{"formula": "Ir₃Cu", "sg": "C2/m", "case": "neutral iridium vacancy (next to 4 Cu and 8 Ir), supercell size: 36 atoms, chemical potential limit: Ir-rich", "xc": "HSE06", "remark": "doubtful: it includes the strain energy of another functional's geometry", "E_form [eV]": 2.15}
{"formula": "CoAg", "sg": "P3m1", "xc": "HSE06", "density of states within about 0.2 eV of the Fermi energy [states/eV per atom]": 0.218, "spin polarisation near the Fermi level [%]": -2.79, "highest spin magnetic moment among all atomic sites [μB]": 2.225}
{"formula": "W₃MoCrN₅", "sg": "P3m1", "case": "tin substituting for molybdenum, site fraction 1/4", "xc": "r2SCAN", "energy of substitution [eV]": 3.38}
{"formula": "Sc₄SnC₂Se", "sg": "P-6m2", "xc": "OFR2", "density of states within about 0.4 eV of the Fermi energy [states/eV per atom]": 0.236}
{"formula": "Ba3Ta2O7", "sg": "I4/mmm", "case": "neutral O vacancy (site 3 of 3), 24-atom cell, from the pure elements", "xc": "MACE-MPA-0 (machine-learned potential)", "E_form [eV]": 5.97}
{"formula": "Ga13CN", "sg": "R3m", "xc": "PBEsol", "Debye characteristic temperature from elastic data [K]": 318.8}
{"formula": "La₆NSe₃S₂(010) surface", "sg": "C2/m", "case": "slab thickness = 12.3 Å", "xc": "r2SCAN", "workfunction [eV]": 2.53}
{"formula": "ZrTaO₄(001) surface", "sg": "P2₁/c", "case": "slab thickness = 5.3 Å", "xc": "PBEsol", "γ_surf [J/m2]": 1.20}